Computed values

1. polar Pca2₁ Hf0.5Zr0.5O2 containing Co on 6.25% of cation sites together with compensating O-site vacancies on 3.12% of O sites, unstressed, disorder represented by a single Hf15Zr15Co2O62 quasirandom cell: r2SCAN+rVV10 CN_eff(Co) 5.0, mean interatomic distance from Co to its bonded neighbors 2.072 angstrom, CN_eff(Hf) 6.6, mean interatomic distance from Hf to its bonded neighbors 2.123 angstrom, CN_eff(Zr) 6.6, mean interatomic distance from Zr to its bonded neighbors 2.141 angstrom
2. cyclic C(CHCH)CCHCHCHCH adsorbed on the Ru(10-15) surface: rev-vdW-DF2 shortest C-Ru distance (adsorbate C, surface Ru) 2.05 angstrom, shortest H-Ru distance (adsorbate H, surface Ru) 1.95 angstrom, maximum C–C bond distance in the adsorbate 1.47 angstrom, carbon–hydrogen bond length in the adsorbate 1.16 angstrom
3. buckled-dimer p(2×2) phase of the clean (100) face of silicon, reaction SiH3Cl → SiH3* + Cl*, 1.18 nm² supercell, gas pressure 10 Pa: transition-state theory on rev-vdW-DF2//r2SCAN+rVV10 (remark: this method missed its lab check on sticking probabilities; a lower path may exist; with estimated vibrations) Arrhenius activation energy Ea with the adsorbed state as initial state, T = 250 °C 0.19 eV, log10 of the first-order rate constant for reaction of the adsorbed species, in s⁻¹, at 250 °C 9.9, log10 of the rate constant of the reverse reaction in s⁻¹ at 250 °C -6.1, log10 of the reaction probability per impingement at T = 250 °C -1.9
4. dimerized Ge(100)-(2×1) with one terminal Ge-Cl bond per dimer atom, etch step (*Ge)2(*GeCl)GeCl + H2O(g) + H2O(g) → (*Ge)2(*GeCl)Ge(OH) + HCl(g) + H2O(g) (H2O replacing Cl, with a second H2O as the proton's relay), simulation box with 1.28 nm² in-plane area: HSE06-D3(BJ)//r2SCAN+rVV10 with a ωB97M-V cluster correction (remark: r2SCAN+rVV10 missed its lab check on barriers; a higher saddle may lie on the way; a lower path may exist; the saddle may be that of another motion) activation energy from the adsorbed state 1.06 eV, relative TS energy (separated reactants = 0) 0.08 eV, ΔE‡_rev (from an intermediate) 0.12 eV, overall energy barrier (largest increase from any state to a subsequent one, including desorption) 1.55 eV
5. amorphous SiO2 with 4.1 OH per nm², reaction O-H* + Ru(acac)2(CO)2 → O-Ru(acac)(CO)2* + Hacac (Ru(acac)2(CO)2 = bis(acetylacetonato)dicarbonylruthenium), 1.45 nm² cell, gas at 10 Pa: transition-state theory on optB88-vdW//r2SCAN+rVV10 (remark: not checked against measurements; one patch of a glass that a learned potential made; the slab has a lower form) Arrhenius-form activation energy for release of the gaseous product from the surface at 250 °C 1.95 eV, lg(k_des/s⁻¹) for gaseous product desorption, T = 250 °C 0.1
6. wurtzite cadmium monosulfide, substitutional F impurity at the S site (FS): HSE06 + a hydrogenic model with r2SCAN's band mass (remark: this method missed its lab check) trap level Et − Ev (+/0) 2.20 eV, trap depth Ec − Et (+/0) 0.03 eV [expt.: CdS (P63mc): defect level below the conduction band 35.1 meV, or 0.0351 eV (for F, donor)]
7. heavily doped Ge (Fd-3m) with Bi substituting for 1.85% of the host atoms (8.1×10²⁰ cm⁻³), periodically doped with neutral impurities, r2SCAN cell parameters from before doping, excluding SOC, CB edge read at the L point: LAK on r2SCAN geometries (remark: the same calculation in HSE06 missed its lab check) calculated doping-induced change in the separation of the host-like conduction and valence band edges -0.064 eV
8. In-Ga-Zn oxide (amorphous, 1:1:4 metal atomic ratio), Zn atom (neighbours O at 1.95, 1.96 and 1.98 Å; H at 1.70 Å; nearest metal Zn at 2.86 Å; 1.7 Å from the defect) at an O vacancy holding one H (charge +1; as H on metal; the missing O was bonded to 4 Zn; nearest metals Zn at 1.9 Å, Zn at 2.1 Å, Zn at 2.4 Å, Zn at 2.8 Å and Zn at 2.9 Å): LAK ΔSCF on r2SCAN geometries (remark: not checked against measurements; a learned potential made the glass; without the cell's charged background, about 0.2 eV higher per unit of positive charge) Zn 2p core-level binding energy shift relative to the Zn average in the defect-free film 0.09 eV
9. rearranged form of bare β-Ga2O3(010), after adsorbing 5.1 HCl per nm², removal of one surface atom as GaCl3(g), 1.37 nm² cell: r2SCAN+rVV10 (remark: not checked against measurements; a rebuilt layer, which a real surface needn't reach; an upper bound) E_rem, lowest value among the sites found, any ligands sourced from the surface 4.31 eV
10. clean α-Al2O3(0001) slab, C atom (bonded to H, 2 C and Mg; C-C 1.41 to 1.42 Å, C-Mg 2.46 Å; one of 2 alike) of intact adsorbed MgCp2, 0.73 nm⁻² coverage: r2SCAN+rVV10 (remark: partly dissociated, with a bond stretched by over 18%) length of the C–H bond 1.08 angstrom, z coordinate relative to the highest non-hydrogen atom of the slab without adsorbate 3.3 angstrom
11. SiH2Cl2 on clean NiSi(010) (Pnma setting, b the shortest axis), molecular adsorption, coverage 0.89 nm⁻²: r2SCAN+rVV10 (remark: the thin slab distorts; the surface is metastable, as it has a lower form; at best metastable, as a reacted form is lower in r2SCAN+rVV10) minimum Si–Si bond length, adsorbate to surface 2.38 angstrom, shortest adsorbate–surface Cl–Ni distance 2.30 angstrom, maximum adsorption-induced Si–Cl bond length change 0.294 angstrom, maximum adsorption-induced Si–H bond length change 0.160 angstrom
12. cubic GaP (gallium monophosphide) in F-43m, substitutional As on the P site at the (111) intrinsic stacking fault, charge state 0: r2SCAN (VASP) (remark: not checked against measurements; no larger than its uncertainty) change in the fault energy per 1% of sites (of the P sites, estimated for a dilute random solution) 0.0 mJ/m²